Calculated properties

Crystal & System & Theory & Remark & Total net Bader charge summed over the adsorbate atoms [e] & Work function change upon adsorption, ΔΦ [eV] & Largest harmonic frequency of the adsorbed species [cm⁻¹] \\
\hline
CH3 adsorbed on Ir(111) precovered with 7.8 CO per nm² & 1.03 nm² cell & rev-vdW-DF2 & the layer rearranges into a higher form than its reference, and a lower one may exist & -0.09 & -0.11 & 3032 \\